Calculations on SnSi2O6 (C222) with LDA (remark: doubtful) yield a harmonic mean of the directional hole effective masses of 1.911 m0.